First-principles data

SnSi<sub>6</sub>C<sub>7</sub> (R3m), +2% biaxial strain in the (11-20) plane
functional: MACE-MPA-0 (machine-learned potential)
strain-induced change in total energy: 12.63 meV atom⁻¹
⟨σ<sub>∥</sub>⟩ (tension positive): 8.686 GPa

WSbF (P-6m2)
functional: rev-vdW-DF2
formation energy from the elements: -0.14 eV/atom